1. indium arsenide (InAs) [F-43m, #216], relaxed [100] tensile loading at a fixed hydrostatic pressure of 4 GPa, with the pressurized crystal as the stress and strain reference: r2SCAN meta-GGA d(In–As) of the most stretched bond at tensile strain ε = 12.5% 2.636 Å, d(In–As) of the most stretched bond at tensile strain ε = 15% 2.649 Å, d(In–As) of the most stretched bond at tensile strain ε = 17.5% 2.664 Å, d(In–As) of the most stretched bond at tensile strain ε = 20% 2.679 Å
2. indium phosphide (InP) [F-43m, #216], ordered alloy with As on 1 of 8 P sites, cell formula In8P7As, SG F-43m, charge 0, shear plane (111), shear direction [11-2], other σij = 0: r2SCAN meta-GGA length of the most stretched In–As bond at 0% shear strain 2.611 Å, length of the most stretched In–As bond at 1.4% shear strain 2.611 Å, length of the most stretched In–As bond at 3.5% shear strain 2.612 Å, length of the most stretched In–As bond at 7% shear strain 2.615 Å, length of the most stretched In–As bond at 10.5% shear strain 2.619 Å, length of the most stretched In–As bond at 14% shear strain 2.625 Å